| Compound | Space group | Case | Functional | Remark | Result |
|---|---|---|---|---|---|
| Mg6Pd2AlGa | Pmm2 | +1% uniaxial strain along [010] | DFT (r2SCAN) | doubtful | ΔE vs. the undeformed cell 0.359 meV/atom |
| Pb3SnSe3Te | Amm2 | -3% biaxial strain in the (001) plane | DFT (LDA) | - | ΔE vs. the undeformed cell 18.46 meV/atom; average in-plane stress (tensile positive) -3.565 GPa |
| NaB6C | Amm2 | +2% biaxial strain in the (001) plane | DFT (r2SCAN) | - | ΔE vs. the undeformed cell 8.974 meV/atom; average in-plane stress (tensile positive) 8.713 GPa |
| CsAs4N3O6 | P6/mmm, hexagonal | +1.8% shear, axes [1-100] and [11-20] | DFT (r2SCAN) | - | ΔE vs. the undeformed cell 0.763 meV/atom; shear stress 0.752 GPa |
| V2PdCu | P4/mmm, tetragonal | +4.5% shear, axes [001] and [110] | PET-OMat-S (machine-learned potential) | - | ΔE vs. the undeformed cell 8.892 meV/atom; shear stress 4.731 GPa |
| PbHfSiO5 | C2/c | -1.5% biaxial strain in the (100) plane | MACE-MPA-0 (machine-learned potential) | - | ΔE vs. the undeformed cell 6.104 meV/atom; average in-plane stress (tensile positive) -4.783 GPa |
| ZnTe (zinc telluride) | P4_2/mnm, tetragonal | +4.5% shear, axes [110] and [001] | PET-OMat-S (machine-learned potential) | - | ΔE vs. the undeformed cell 3.553 meV/atom; shear stress 0.807 GPa |
| NbV7B8 | C2 | +3% biaxial strain in the (001) plane, other dimensions held | PET-MAD-S 1.6 (machine-learned potential) | - | ΔE vs. the undeformed cell 31.58 meV/atom; average in-plane stress (tensile positive) 16.90 GPa |
| MgPb3Sn2S6 | P3m1, trigonal | biaxially strained by -1.5% in the (0001) plane | SG4 | - | ΔE vs. the undeformed cell 2.397 meV/atom; average in-plane stress (tensile positive) -1.114 GPa |
| MoCo3Si4 | R3, rhombohedral | biaxially strained by +3% in the (10-10) plane | DFT (r2SCAN) | doubtful | ΔE vs. the undeformed cell 22.88 meV/atom |
| CaGa4O7 | C2/c, monoclinic | +1.5% [010] uniaxial strain | PET-OMAD-S+D3(BJ) (machine-learned potential) | - | ΔE vs. the undeformed cell 1.026 meV/atom; applied uniaxial stress (σ > 0 for tension) 1.679 GPa |
| Ga2AlAs3 | I-4m2, tetragonal | biaxially strained by -2.4% in the (001) plane | GFN1-xTB (tight binding) | - | ΔE vs. the undeformed cell 7.304 meV/atom; average in-plane stress (tensile positive) -2.179 GPa |
| K2TlPO4 | Imm2, orthorhombic | biaxially strained by +0.75% in the (001) plane | DFT (r2SCAN) | - | ΔE vs. the undeformed cell 0.249 meV/atom; average in-plane stress (tensile positive) 0.575 GPa |
| MgZn2O3 | I-4m2, tetragonal | biaxially strained by -1% in the (110) plane | DFT (r2SCAN) | - | ΔE vs. the undeformed cell 0.801 meV/atom; average in-plane stress (tensile positive) -1.071 GPa |
| C22H14N2O2S | C2/c, monoclinic | biaxially strained by -0.8% in the (100) plane | r²SCAN+D3(BJ) | - | ΔE vs. the undeformed cell 0.076 meV/atom; average in-plane stress (tensile positive) -0.151 GPa |
| MgIn2S4 (magnesium thioindate) | P6_3mc, hexagonal | +1% [1-100] uniaxial strain | r²SCAN+D3(BJ) | - | ΔE vs. the undeformed cell 0.421 meV/atom; applied uniaxial stress (σ > 0 for tension) 0.577 GPa |
| WNi4 | I4/m, tetragonal | biaxially strained by -1.5% in the (110) plane | PET-OMAD-S (machine-learned potential) | - | ΔE vs. the undeformed cell 5.888 meV/atom; average in-plane stress (tensile positive) -5.662 GPa |
| MnAl (manganese aluminum) | Pm-3m, cubic | -1.5% [111] uniaxial strain | CHGNet 0.3.0 (machine-learned potential) | - | ΔE vs. the undeformed cell 1.017 meV/atom; applied uniaxial stress (σ > 0 for tension) -1.838 GPa |
| body-centered cubic strontium | - | under biaxial strain of +1.5% in the (111) plane, other dimensions fixed | PET-OMAD-S (machine-learned potential) | - | ΔE vs. the undeformed cell 2.449 meV/atom; average in-plane stress (tensile positive) 0.498 GPa |
| Mg4Zn3O7 | R-3m, rhombohedral | biaxially strained by -3% in the (0001) plane | MACE-MPA-0+D3(BJ) (machine-learned potential) | - | ΔE vs. the undeformed cell 19.94 meV/atom; average in-plane stress (tensile positive) -11.46 GPa |
| MgPbSSe | P-6m2, hexagonal | biaxially strained by +0.8% in the (0001) plane | SCAN | - | ΔE vs. the undeformed cell 1.030 meV/atom; average in-plane stress (tensile positive) 0.908 GPa |
| SnBr2 | Pnma | -1.5% uniaxial strain along [001] | rev-vdW-DF2 | - | ΔE vs. the undeformed cell 0.270 meV/atom; applied uniaxial stress (σ > 0 for tension) -0.182 GPa |
| SiTe (silicon monotelluride) | Cmc2_1, orthorhombic | +0.75% [001] uniaxial strain | r²SCAN+rVV10 | - | ΔE vs. the undeformed cell 0.488 meV/atom; applied uniaxial stress (σ > 0 for tension) 0.736 GPa |
| ZrTa2C3 | I4/mmm | +1.2% uniaxial strain along [100] | SevenNet-0 (machine-learned potential) | - | ΔE vs. the undeformed cell 1.581 meV/atom; applied uniaxial stress (σ > 0 for tension) 3.584 GPa |